DFT results

Si2ON2 in Cmc21, chlorine dopant on an oxygen site by DFT (r2SCAN) => dNN(Cl–Si) at q = -1 2.44 angstrom, off-centre displacement of the Cl atom at charge -1 1.87 angstrom